Computed values

Within ωB97M-V/C-PCM//B3LYP-D4, H3PO4-mediated hydrolysis of the Si-O bond in the Si(CH2NH2)(OH)2-OSiH3 cluster (low-k film or silane monolayer model) in aqueous solution (3 additional explicit water molecules, 1 M etchant, associative mechanism) (remark: this method missed its lab check; the change with temperature is unreliable) is found to have a log10(k_Eyring/s⁻¹) per bond at 160 °C with 1 mol/L etchant of 5.6. the Si-N bond-breaking reaction in wet etching of silicon nitride by aqueous F⁻ (cluster model SiF3-NH2) (3 additional explicit water molecules, 1 M etchant, associative mechanism) was studied in ωB97M-V/C-PCM//B3LYP-D4 (remark: this method missed its lab check; the change with temperature is unreliable; ωB97M-V's Si-N barriers are far below those from measured etch rates), where its log10(k_Eyring/s⁻¹) per bond at 80 °C with 1 mol/L etchant equals 6.6.